{"formula": "AgAlS₂ (silver aluminum sulfide)", "sg": "P3m1", "case": "-1% uniaxial strain parallel to [11-20]", "xc": "WC", "calculated band gap [eV]": 1.65, "lab value": "unstrained AgAlS2 (chalcopyrite, I-42d): band gap = 3.13 eV"}